{"formula": "MnNi3Ga2", "sg": "#164", "case": "(11-20) slab, 8.1 Å film", "xc": "r²SCAN", "surface formation energy [J/m²]": 1.53}
{"formula": "Ta4CoP", "sg": "#124", "case": "(1 0 1) slab, 7.7 Å film", "xc": "HSEsol", "remark": "doubtful: it includes the strain energy of another functional's geometry", "surface formation energy [J/m²]": 2.99}
{"formula": "Ruddlesden-Popper Sr3Fe2O6", "xc": "r²SCAN", "remark": "not the ground state", "net magnetic moment μ [μ_B/atom]": 0.86}
{"formula": "silicon monotelluride", "sg": "#36", "case": "2D form, 3 layers", "xc": "HSE06+D3", "electron affinity χ [eV]": 3.77}
{"formula": "Cd5ZnS3Se3", "sg": "#156", "case": "neutral S-on-Se antisite (site 3 of 3), 36-atom cell", "xc": "PBE0", "computed E_gap (HOMO-LUMO) [eV]": 2.384}
{"formula": "CaPdAgSi2", "sg": "I-4m2", "case": "(100) surface, 10.5 Å film", "xc": "r²SCAN", "average nearest-neighbor distance ⟨dNN⟩ [Å]": 2.547, "geometric slab thickness excluding atomic radii [Å]": 8.941, "shortest interatomic distance [Å]": 2.307}
{"formula": "Cs3YF6", "sg": "#2", "case": "neutral F vacancy (site 3 of 3), 30-atom cell", "xc": "DD-PBE0", "computed largest spacing between adjacent energy levels near the Fermi level [eV]": 7.309, "computed E_gap (HOMO-LUMO) [eV]": 2.755, "net spin magnetic moment per cell [μB]": 1}
{"formula": "SrCaZnAs2", "sg": "#36", "case": "(1 0 0) slab, 8.5 Å film", "xc": "vdW-DF3-opt2", "electron affinity χ [eV]": 3.50}
{"formula": "BaCa3Se4", "sg": "#194", "case": "neutral Se vacancy (next to 3 Ba and 3 Ca), 48-atom cell", "xc": "MS0", "computed E_gap (HOMO-LUMO) [eV]": 0.487}
{"formula": "BaSrCaPbSe4", "sg": "#10", "xc": "HSE", "remark": "doubtful", "directionally averaged hole effective mass (harmonic mean) [m₀]": 0.502}
{"formula": "HfS3", "sg": "P21/m", "expt.": "optical gap = 2.8 eV (ZrSe3 type, optical absorption)", "xc": "DD-r2SCANH", "computed largest spacing between adjacent energy levels near the Fermi level [eV]": 2.314, "computed E_gap (HOMO-LUMO) [eV]": 2.314}
{"formula": "ZrRh5In4", "sg": "#123", "xc": "PET-OMAD-S (machine-learned potential)", "remark": "without LO-TO splitting", "highest-frequency Γ mode without LO–TO splitting [cm-1]": 220}